When the reaction Hf(NMe2)4 → C8H23HfN4* + H* (by C-H scission; Hf(NMe2)4 = tetrakis(dimethylamido)hafnium) at a full inhibitor layer of isopropanol (bound by iPrOH → C3H7O* + ½ H2; 3.4 per nm²) on Cu(111) (clean surface) (1.48 nm² cell, gas at 10 Pa) is calculated with transition-state theory on optB88-vdW//r2SCAN+rVV10 (remark: not checked against measurements; assumes that the H is carried off; with estimated vibrations), the log10 of the net rate per site in s⁻¹, ignoring competing reactions (150 °C) is -11.8, the log10 of the net rate per site in s⁻¹, ignoring competing reactions (250 °C) is -10.6 and the log10 of the net rate per site in s⁻¹, ignoring competing reactions (350 °C) is -9.8.
We ran transition-state theory on r2SCAN+rVV10 on the reaction Ge-H* + MoCl5 → Ge-MoCl4* + HCl on H-terminated Si<sub>0.5</sub>Ge<sub>0.5</sub>(100)-(2×1) (one H per dimer atom) (1.22 nm² cell, gas at 10 Pa) (remark: this method missed its lab check on sticking probabilities; one random arrangement of the alloy) and found that its log10 of the net rate per site in s⁻¹, ignoring competing reactions (150 °C) is 2.5, its log10 of the net rate per site in s⁻¹, ignoring competing reactions (250 °C) is 2.0, its log10 of the net rate per site in s⁻¹, ignoring competing reactions (350 °C) is 1.7 and its log10 of the net rate per site in s⁻¹, ignoring competing reactions (450 °C) is 1.4.
We ran transition-state theory on HSE06-D3(BJ)//r2SCAN+rVV10 on the reaction MoCl5 → MoCl4* + Cl* at a full inhibitor layer of butanethiol (bound by BuSH + OH* → C4H9S* + H2O; 3.1 per nm²) on amorphous Ta2O5 with 4.7 OH per nm² (1.27 nm² cell, gas at 10 Pa) (remark: not checked against measurements; an unconfirmed saddle; one patch of a glass that a learned potential made; other bonds change too; the inhibitors move aside, over an unknown barrier; the product can fall back, so it assumes a further step that takes 1 s; the slab has a lower form; with estimated vibrations) and found that its log10 of the net rate per site in s⁻¹, ignoring competing reactions (250 °C) is -0.3.
When the reaction O-H* + Hf(NMe2)4 → O-Hf(NMe2)3* + HNMe2 (Hf(NMe2)4 = tetrakis(dimethylamido)hafnium) at a full inhibitor layer of (dimethylamino)trimethylsilane (bound by SiMe3(NMe2) + H* → SiC3H9* + C2H7N; 2.8 per nm²) on hydroxylated wz-ZnO(0001) slab with a bridging OH surface density of 5.6 nm⁻² (1.44 nm² cell, gas at 10 Pa) is calculated with transition-state theory on HSE06-D3(BJ)//r2SCAN+rVV10 (remark: not checked against measurements; the polar slab has an unscreened field; with estimated vibrations), the log10 of the net rate per site in s⁻¹, ignoring competing reactions (150 °C) is -37.4, the log10 of the net rate per site in s⁻¹, ignoring competing reactions (250 °C) is -31.7 and the log10 of the net rate per site in s⁻¹, ignoring competing reactions (350 °C) is -27.8.
When the reaction [C12H28NSi]* + Mo(CO)6 → [C12H28NSi]Mo(CO)5* + CO at a full inhibitor layer of (dimethylamino)dimethyl(octyl)silane (bound by SiMe2(nOct)(NMe2) → SiC12H28N* + ½ H2; 2.6 per nm²) on Mo(110) (clean surface) (1.54 nm² cell, gas at 10 Pa) is calculated with transition-state theory on r2SCAN+rVV10 (remark: not checked against measurements; from a constrained structure, not a true saddle; with estimated vibrations), the log10 of the net rate per site in s⁻¹, ignoring competing reactions (150 °C) is -16.7, the log10 of the net rate per site in s⁻¹, ignoring competing reactions (250 °C) is -14.2 and the log10 of the net rate per site in s⁻¹, ignoring competing reactions (350 °C) is -12.5.
We ran transition-state theory on optB88-vdW//r2SCAN+rVV10 on the reaction C2H3O2* → C2H3O* + O* at a full inhibitor layer of acetic acid (bound by AcOH → C2H3O2* + ½ H2; 7.4 per nm²) on bare W(110) (1.48 nm² cell) (remark: r2SCAN+rVV10 missed its lab check on layers' densities and losses; faster ways of decomposing weren't searched; the loss may only thin the layer; the product can fall back, so it assumes a further step that takes 1 s; the products may lie far above their lowest places; with estimated vibrations) and found that its log10 of the net rate per site in s⁻¹, ignoring competing reactions (150 °C) is -22.4, its log10 of the net rate per site in s⁻¹, ignoring competing reactions (250 °C) is -18.1, its log10 of the net rate per site in s⁻¹, ignoring competing reactions (350 °C) is -15.3 and its log10 of the net rate per site in s⁻¹, ignoring competing reactions (450 °C) is -13.2.
We ran transition-state theory on optB88-vdW//r2SCAN+rVV10 on the reaction [C4H9S]* + Ru(acac)2(CO)2 → [C4H9S]Ru(acac)2(CO)* + CO (Ru(acac)2(CO)2 = bis(acetylacetonato)dicarbonylruthenium) at a full inhibitor layer of butanethiol (bound by BuSH → C4H9S* + ½ H2; 5.7 per nm²), less one molecule per cell, on bare Ru(0001) (1.57 nm² cell, gas at 10 Pa) (remark: not checked against measurements; from a constrained structure, not a true saddle; the final products' energy is unknown; with estimated vibrations) and found that its log10 of the net rate per site in s⁻¹, ignoring competing reactions (150 °C) is -47.2, its log10 of the net rate per site in s⁻¹, ignoring competing reactions (250 °C) is -38.9 and its log10 of the net rate per site in s⁻¹, ignoring competing reactions (350 °C) is -33.2.
When the reaction Ru(PhEt)(Et-chd) → Ru(PhEt)* + Et-chd (with further changes of bonds; Ru(PhEt)(Et-chd) = (1-ethyl-1,4-cyclohexadiene)(ethylbenzene)ruthenium) on 4H-SiC(0001), with one OH on each top Si atom (0.98 nm² cell, gas at 10 Pa) is calculated with transition-state theory on rev-vdW-DF2//r2SCAN+rVV10 (remark: this method missed its lab check on sticking probabilities; a lower path may exist; crowded by its periodic images; from a constrained structure, not a true saddle; on the hexagonally stacked one of this polytype's two terraces; other bonds change too; with estimated vibrations), the log10 of the net rate per site in s⁻¹, ignoring competing reactions (150 °C) is -26.0, the log10 of the net rate per site in s⁻¹, ignoring competing reactions (250 °C) is -21.3, the log10 of the net rate per site in s⁻¹, ignoring competing reactions (350 °C) is -18.1 and the log10 of the net rate per site in s⁻¹, ignoring competing reactions (450 °C) is -15.7.
When the reaction Hf(NMe2)4 → Hf(NMe2)3* + NMe2* (Hf(NMe2)4 = tetrakis(dimethylamido)hafnium) at a full inhibitor layer of acetic acid (bound by AcOH → C2H3O2* + ½ H2; 7.2 per nm²) on Pt(111) (clean surface) (1.67 nm² cell, gas at 10 Pa) is calculated with transition-state theory on optB88-vdW//r2SCAN+rVV10 (remark: not checked against measurements; a surface atom is drawn up, over an unknown barrier; from a constrained structure, not a true saddle; the final products' energy is unknown; the inhibitors move aside, over an unknown barrier; with estimated vibrations), the log10 of the net rate per site in s⁻¹, ignoring competing reactions (150 °C) is -26.4, the log10 of the net rate per site in s⁻¹, ignoring competing reactions (250 °C) is -22.7 and the log10 of the net rate per site in s⁻¹, ignoring competing reactions (350 °C) is -20.3.
When the reaction MoO2Cl2 → MoO2Cl2* (between the inhibitors) at a full inhibitor layer of butylsilane (bound by SiH3(nBu) → SiC4H11* + ½ H2; 5.6 per nm²) on pristine TiN(100) (1.78 nm² cell, gas at 10 Pa) is calculated with transition-state theory on r2SCAN+rVV10 (remark: not checked against measurements; from a constrained structure, not a true saddle; the reference layer relaxed to a lower form; the top may be a constrained point on the way into the layer; with estimated vibrations), the log10 of the net rate per site in s⁻¹, ignoring competing reactions (250 °C) is -27.6, the log10 of the net rate per site in s⁻¹, ignoring competing reactions (400 °C) is -21.5 and the log10 of the net rate per site in s⁻¹, ignoring competing reactions (550 °C) is -17.6.
We ran transition-state theory on rev-vdW-DF2//r2SCAN+rVV10 on the reaction O-H* + HfCp(NMe2)3 → O-Hf(C5H5)(NMe2)2* + HNMe2 (HfCp(NMe2)3 = (cyclopentadienyl)tris(dimethylamido)hafnium) at a full inhibitor layer of (dimethylamino)dimethyl(octyl)silane (bound by SiMe2(nOct)(NMe2) + H* → SiC10H23* + C2H7N; 2.8 per nm²) on amorphous SiO2 with 4.1 OH per nm² (1.45 nm² cell, gas at 10 Pa) (remark: not checked against measurements; from a constrained structure, not a true saddle; one patch of a glass that a learned potential made; the final products' energy is unknown; the slab has a lower form; with estimated vibrations) and found that its log10 of the net rate per site in s⁻¹, ignoring competing reactions (150 °C) is -55.4, its log10 of the net rate per site in s⁻¹, ignoring competing reactions (250 °C) is -45.8 and its log10 of the net rate per site in s⁻¹, ignoring competing reactions (350 °C) is -39.2.
We ran transition-state theory on HSE06-D3(BJ)//r2SCAN+rVV10 on the reaction Ru(dmpd)* + H2 → RuH* + Hdmpd on amorphous Si3N4 with 4.3 NH2 and 4.3 NH per nm², carrying the product of N-H* + Ru(dmpd)2 → N-Ru(dmpd)* + Hdmpd (1.16 nm² cell, gas at 10 Pa) (remark: not checked against measurements; a spin crossing wasn't calculated; its edge-sharing tetrahedra may be unusually reactive; one patch of a glass that a learned potential made; the precursor's own reaction is doubtful; the product can fall back, so it assumes a further step that takes 1 s; the saddle covers only part of the step; the slab has a lower form) and found that its log10 of the net rate per site in s⁻¹, ignoring competing reactions (150 °C) is -15.5, its log10 of the net rate per site in s⁻¹, ignoring competing reactions (250 °C) is -12.3, its log10 of the net rate per site in s⁻¹, ignoring competing reactions (350 °C) is -8.7 and its log10 of the net rate per site in s⁻¹, ignoring competing reactions (450 °C) is -6.2.
We ran transition-state theory on optB88-vdW//r2SCAN+rVV10 on the reaction O-H* + ZrCl4 → O-ZrCl3* + HCl at a full inhibitor layer of aniline (bound by aniline + OH* → C6H6N* + H2O; 4.2 per nm²) on amorphous HfO<sub>2</sub> with 6.7 OH per 100 Å² of surface (1.19 nm² cell, gas at 10 Pa) (remark: not checked against measurements; one patch of a glass that a learned potential made; with estimated vibrations) and found that its log10 of the net rate per site in s⁻¹, ignoring competing reactions (150 °C) is -8.0, its log10 of the net rate per site in s⁻¹, ignoring competing reactions (250 °C) is -6.8 and its log10 of the net rate per site in s⁻¹, ignoring competing reactions (350 °C) is -6.0.
We ran transition-state theory on rev-vdW-DF2//r2SCAN+rVV10 on the reaction C4H9S* + H2 → BuSH + H* at a full inhibitor layer of butanethiol (bound by BuSH → C4H9S* + H*; 5.1 per nm²) on bare C54-TiSi<sub>2</sub>(001) slab (1.57 nm² cell, gas at 10 Pa) (remark: r2SCAN+rVV10 missed its lab check on layers' densities and losses; a higher saddle may lie on the way; the loss may only thin the layer; the slab has a lower form) and found that its log10 of the net rate per site in s⁻¹, ignoring competing reactions (150 °C) is -13.5, its log10 of the net rate per site in s⁻¹, ignoring competing reactions (250 °C) is -9.3, its log10 of the net rate per site in s⁻¹, ignoring competing reactions (350 °C) is -6.5 and its log10 of the net rate per site in s⁻¹, ignoring competing reactions (450 °C) is -4.5.
We ran transition-state theory on HSE06-D3(BJ)//r2SCAN+rVV10 on the reaction O-H* + Ru(tmm)(CO)3 → O-Ru(CO)3(tmm·H)* (Ru(tmm)(CO)3 = tricarbonyl(trimethylenemethane)ruthenium) at a full inhibitor layer of (dimethylamino)trimethylsilane (bound by SiMe3(NMe2) + H* → SiC3H9* + C2H7N; 2.8 per nm²) on wurtzite CoO(0001) with 5.7 bridging OH per nm² (a model of cobalt's native oxide) (1.40 nm² cell, gas at 10 Pa) (remark: not checked against measurements; from a constrained structure, not a true saddle; the final products' energy is unknown; with estimated vibrations) and found that its log10 of the net rate per site in s⁻¹, ignoring competing reactions (150 °C) is -55.1, its log10 of the net rate per site in s⁻¹, ignoring competing reactions (250 °C) is -44.7 and its log10 of the net rate per site in s⁻¹, ignoring competing reactions (350 °C) is -37.6.
We ran transition-state theory on rev-vdW-DF2//r2SCAN+rVV10 on the reaction O-[C3H9Si]* + AlMe2(OiPr) → O-AlMe(OiPr)* + [C3H9Si]Me (AlMe2(OiPr) = isopropoxodimethylaluminium) at a full inhibitor layer of (dimethylamino)trimethylsilane (bound by SiMe3(NMe2) + H* → SiC3H9* + C2H7N; 2.7 per nm²) on amorphous Al<sub>2</sub>O<sub>3</sub> with 7.2 OH per 100 Å² of surface (1.11 nm² cell, gas at 10 Pa) (remark: not checked against measurements; one patch of a glass that a learned potential made; the slab has a lower form; with estimated vibrations) and found that its log10 of the net rate per site in s⁻¹, ignoring competing reactions (150 °C) is -10.2, its log10 of the net rate per site in s⁻¹, ignoring competing reactions (250 °C) is -9.2 and its log10 of the net rate per site in s⁻¹, ignoring competing reactions (350 °C) is -8.4.
When the reaction MoO2Cl2 → MoO2Cl* + Cl* at a full inhibitor layer of pyridine (bound by pyridine → C5H4N* + ½ H2; 5.2 per nm²), less one molecule per cell, on distorted bare cubic TaN(100) surface (1.54 nm² cell, gas at 10 Pa) is calculated with transition-state theory on rev-vdW-DF2//r2SCAN+rVV10 (remark: not checked against measurements; a lower path may exist; from a constrained structure, not a true saddle; its electronic state is in doubt; the ideal slab's distortion is peculiar to this cell; the product can fall back, so it assumes a further step that takes 1 s; the top may be a constrained point on the way into the layer; with estimated vibrations), the log10 of the net rate per site in s⁻¹, ignoring competing reactions (250 °C) is -6.8, the log10 of the net rate per site in s⁻¹, ignoring competing reactions (400 °C) is -3.5 and the log10 of the net rate per site in s⁻¹, ignoring competing reactions (550 °C) is -2.7.
We ran transition-state theory on rev-vdW-DF2//r2SCAN+rVV10 on the reaction [C6H5N]H* + Ru(EtCp)2 → [C6H5N]Ru(EtCp)* + EtCpH (Ru(EtCp)2 = bis(ethylcyclopentadienyl)ruthenium) at a full inhibitor layer of aniline (bound by aniline + OH* → C6H6N* + H2O; 4.3 per nm²) on amorphous InGaZnO<sub>4</sub> with 6.9 OH per 100 Å² of surface (1.16 nm² cell, gas at 10 Pa) (remark: not checked against measurements; from a constrained structure, not a true saddle; its electronic state is in doubt; one patch of a glass that a learned potential made; the final products' energy is unknown; the slab has a lower form; with estimated vibrations) and found that its log10 of the net rate per site in s⁻¹, ignoring competing reactions (150 °C) is -66.9, its log10 of the net rate per site in s⁻¹, ignoring competing reactions (250 °C) is -54.3 and its log10 of the net rate per site in s⁻¹, ignoring competing reactions (350 °C) is -45.8.
We ran transition-state theory on rev-vdW-DF2//r2SCAN+rVV10 on the reaction Ru(EtCp)2 → C14H17Ru* + H* (by C-H scission, on the surface's metal atoms; Ru(EtCp)2 = bis(ethylcyclopentadienyl)ruthenium) at a full inhibitor layer of (dimethylamino)trimethylsilane (bound by SiMe3(NMe2) → SiC5H14N* + ½ H2; 2.0 per nm²) on bare tetragonal W2N(001), of the β-Mo2N type (1.46 nm² cell, gas at 10 Pa) (remark: not checked against measurements; assumes that the H is carried off; its electronic state is in doubt; the slab has a lower form; the top may be a constrained point on the way into the layer; with estimated vibrations) and found that its log10 of the net rate per site in s⁻¹, ignoring competing reactions (150 °C) is -9.3, its log10 of the net rate per site in s⁻¹, ignoring competing reactions (250 °C) is -8.0 and its log10 of the net rate per site in s⁻¹, ignoring competing reactions (350 °C) is -7.1.
We ran transition-state theory on HSE06-D3(BJ)//r2SCAN+rVV10 on the reaction Mo(cht)(CO)2* + H2 → Mo(cht)(CO)(H2)* + CO on Si(100)-(2×1), with one H on each dimer atom, carrying the product of Mo(cht)(CO)3 → Mo(cht)(CO)2* + CO (1.18 nm² cell, gas at 10 Pa) (remark: not checked against measurements; the saddle may be that of another motion; with estimated vibrations) and found that its log10 of the net rate per site in s⁻¹, ignoring competing reactions (150 °C) is -16.2, its log10 of the net rate per site in s⁻¹, ignoring competing reactions (250 °C) is -12.0, its log10 of the net rate per site in s⁻¹, ignoring competing reactions (350 °C) is -9.2 and its log10 of the net rate per site in s⁻¹, ignoring competing reactions (450 °C) is -7.1.
We ran transition-state theory on ωB97M-V//r2SCAN+rVV10 on the reaction O-H* + TiCl4 → O-TiCl3* + HCl at a full inhibitor layer of acetylacetone (enol) (bound by Hacac + OH* → C5H7O2* + H2O; 2.0 per nm²) on amorphous TiO<sub>2</sub> with 4.1 OH per 100 Å² of surface (1.46 nm² cell, gas at 10 Pa) (remark: not checked against measurements; from a constrained structure, not a true saddle; one patch of a glass that a learned potential made; the products lie above the transition state; with estimated vibrations) and found that its log10 of the net rate per site in s⁻¹, ignoring competing reactions (150 °C) is 4.2, its log10 of the net rate per site in s⁻¹, ignoring competing reactions (250 °C) is 4.2 and its log10 of the net rate per site in s⁻¹, ignoring competing reactions (350 °C) is 4.1.
We ran transition-state theory on rev-vdW-DF2//r2SCAN+rVV10 on the reaction O-H* + Mo(cht)(CO)3 → O-Mo(CO)3(cht·H)* (Mo(cht)(CO)3 = tricarbonyl(cycloheptatriene)molybdenum) on hydroxylated m-ZrO<sub>2</sub>(-111) with 4.5 × 10¹⁴ bridging OH/cm² (1.33 nm² cell, gas at 10 Pa) (remark: this method missed its lab check on sticking probabilities; a lower, reacted state exists; includes a rearrangement of the surface; the product can fall back, so it assumes a further step that takes 1 s) and found that its log10 of the net rate per site in s⁻¹, ignoring competing reactions (150 °C) is -9.8, its log10 of the net rate per site in s⁻¹, ignoring competing reactions (250 °C) is -10.8, its log10 of the net rate per site in s⁻¹, ignoring competing reactions (350 °C) is -11.4 and its log10 of the net rate per site in s⁻¹, ignoring competing reactions (450 °C) is -11.9.
When the reaction Ru(chd)(C6H5)* + H2 → RuH(C6H5)(chd·H)* on Cu2O(100) with 5.6 bridging OH per nm² (a model of copper's native oxide), carrying the product of Ru(C6H6)(chd) → C12H13Ru* + H* (by C-H scission, and then H2O leaves to the gas, taking the surface's OH with it) (1.43 nm² cell, gas at 10 Pa) is calculated with transition-state theory on rev-vdW-DF2//r2SCAN+rVV10 (remark: not checked against measurements; a barrierless path may exist; a lower path may exist; the precursor's own reaction is doubtful; the product can fall back, so it assumes a further step that takes 1 s; with estimated vibrations), the log10 of the net rate per site in s⁻¹, ignoring competing reactions (150 °C) is -14.5, the log10 of the net rate per site in s⁻¹, ignoring competing reactions (250 °C) is -11.0, the log10 of the net rate per site in s⁻¹, ignoring competing reactions (350 °C) is -8.9 and the log10 of the net rate per site in s⁻¹, ignoring competing reactions (450 °C) is -8.8.
We ran transition-state theory on optB88-vdW//r2SCAN+rVV10 on the reaction [C6H5N]H* + Ru(EtCp)2 → [C6H5N]Ru(EtCp)* + EtCpH (Ru(EtCp)2 = bis(ethylcyclopentadienyl)ruthenium) at a full inhibitor layer of aniline (bound by aniline → C6H6N* + ½ H2; 3.0 per nm²) on Rh(111) (clean surface) (0.99 nm² cell, gas at 10 Pa) (remark: not checked against measurements; crowded by its periodic images; its electronic state is in doubt; r2SCAN+rVV10's magnetism here may be an artefact; with estimated vibrations) and found that its log10 of the net rate per site in s⁻¹, ignoring competing reactions (150 °C) is -16.4, its log10 of the net rate per site in s⁻¹, ignoring competing reactions (250 °C) is -11.2 and its log10 of the net rate per site in s⁻¹, ignoring competing reactions (350 °C) is -9.1.
When the reaction Hf(NMe2)4 → Hf(NMe2)3* + NMe2* (Hf(NMe2)4 = tetrakis(dimethylamido)hafnium) at a full inhibitor layer of aniline (bound by aniline → C6H6N* + ½ H2; 3.4 per nm²) on bare WC(0001), ending in W (0.88 nm² cell, gas at 10 Pa) is calculated with transition-state theory on optB88-vdW//r2SCAN+rVV10 (remark: not checked against measurements; crowded by its periodic images; from a constrained structure, not a true saddle; the final products' energy is unknown; the layer has a lower form; with estimated vibrations), the log10 of the net rate per site in s⁻¹, ignoring competing reactions (150 °C) is -73.2, the log10 of the net rate per site in s⁻¹, ignoring competing reactions (250 °C) is -60.6 and the log10 of the net rate per site in s⁻¹, ignoring competing reactions (350 °C) is -51.9.
When the reaction O-H* + Ru(tmm)(CO)3 → O-Ru(CO)3(tmm·H)* (Ru(tmm)(CO)3 = tricarbonyl(trimethylenemethane)ruthenium) at a full inhibitor layer of acetylacetone (enol) (bound by Hacac + OH* → C5H7O2* + H2O; 2.5 per nm²), less one molecule per cell, on native-oxide model for ruthenium consisting of a disordered RuO<sub>2</sub> layer on Ru(0001) with 3.8 OH per square nanometre (1.57 nm² cell, gas at 10 Pa) is calculated with transition-state theory on rev-vdW-DF2//r2SCAN+rVV10 (remark: not checked against measurements; from a constrained structure, not a true saddle; its electronic state is in doubt; one patch of a glass that a learned potential made; the product can fall back, so it assumes a further step that takes 1 s; the true top may be higher; with estimated vibrations), the log10 of the net rate per site in s⁻¹, ignoring competing reactions (150 °C) is -10.2, the log10 of the net rate per site in s⁻¹, ignoring competing reactions (250 °C) is -10.9 and the log10 of the net rate per site in s⁻¹, ignoring competing reactions (350 °C) is -11.4.